Simulation summary

[DFT (PBEsol)] Ag self-diffusion in bulk fcc Ag (remark: the same calculation in r2SCAN missed its lab check): formation energy of an Ag vacancy, E_f^vac = 0.99 eV, E_f(Ag_i) = 3.49 eV